Calculated properties

An In atom (neighbours O at 2.05, 2.17, 2.18, 2.20, 2.32 and 2.60 Å; nearest metal Zn at 3.13 Å; 4.5 Å from the defect) at an O vacancy (charge +1; the missing O was bonded to 2 Ga and 1 Zn; nearest metals Ga at 1.8 Å, Ga at 1.8 Å, Zn at 2.2 Å, Ga at 3.2 Å and In at 3.4 Å) in amorphous InGaZnO4 of low density (5.24 g/cm³) was studied in DFT-r2SCAN (remark: a learned potential made the glass; this form is never the stable one in HSE06), where its s-like net spin within the atom's PAW radius equals 0.003 electrons, its p-projected spin density integrated over the atomic PAW sphere equals 0.001 electrons and its spin-up minus spin-down d occupation in the atom's PAW sphere equals 0.001 electrons.